Computed values

boron arsenide (space group #42), two-dimensional crystal, 4-layer-thick film by HSE06 → E_vac − E_CBM 4.23 eV
(11-20)-oriented Al2PAs surface (space group #160), 3.9 Å thin film by r²SCAN → E_vac − E_CBM 3.66 eV